Crystal & Symmetry & System & Functional & Result \\
\hline
CaCrF6 & R-3m & on the lattice of SrCrF6 & rSCAN & density of states within about 0.2 eV of the Fermi level 0.580 states/eV per atom; spin polarisation near the Fermi level 100 %; largest spin moment on one atom 2.040 μB \\
FeRhTi4 & P4/mmm & uniaxially strained by -1.5% along [110], zero transverse strain & LAK & density of states within about 0.2 eV of the Fermi level 0.688 states/eV per atom \\